Calculated properties

1. K2PtH2F8 (P21/c): r2SCAN meta-GGA average Bader charge of K 0.92 e, average Bader charge of Pt 2.01 e, average Bader charge of H 0.75 e, average Bader charge of F -0.67 e
2. Nb3Fe8Cu (R3m): r2SCAN meta-GGA average Bader charge of Nb 0.96 e, average Bader charge of Fe -0.33 e, average Bader charge of Cu -0.22 e